DFT results

Task: estimate the LDA on r²SCAN+rVV10 geometries result for a ferroelectric Pca2_1 Hf0.5Zr0.5O2(111) film sandwiched between Ru(0001) electrodes under short-circuit conditions (6 cation planes thick, ordered alloy, hcp Ru strained to fit the film, abrupt single-domain model, polarization counted from cubic fluorite, with Al in place of the metal of the electrode's first plane at its top interface) (remark: not checked against measurements; such voltages were far off in lab checks, mostly with the wrong sign).
Answer: Vbi at D = 0 (top electron barrier minus bottom) -0.52 V

Q: What does DFT-r2SCAN give for Br trapped at a vacancy of Ta in TaC in Fm-3m (remark: not checked against measurements; the small cell strains the interstitial, raising its energy)?
A: The common logarithm of the vacancy content per matrix atom that puts half of the Br in Br–vacancy complexes at 100 °C is -66.3, the common logarithm of the vacancy content per matrix atom that puts half of the Br in Br–vacancy complexes at 400 °C is -37.1 and the common logarithm of the vacancy content per matrix atom that puts half of the Br in Br–vacancy complexes at 800 °C is -23.5.